DFT results

Compound; Theory; Remark; Dielectric film density [g/cm3]; Insulator ε_∞
amorphous Y0.6Ti0.4O1.7 on 4H-SiC; DFT-r2SCAN; a learned potential made the glass; 4.41; 4.08
amorphous Lu2O3 on GaN; DFT-r2SCAN; a learned potential made the glass; 9.27; 3.67
Nb0.6Ba0.4O1.9/4H-SiC stack; DFT-r2SCAN; a learned potential made the glass; 4.38; 3.40
amorphous Sc0.6Al0.4O0.91N0.39 on GaN; DFT-r2SCAN; a learned potential made the glass; 3.42; 4.33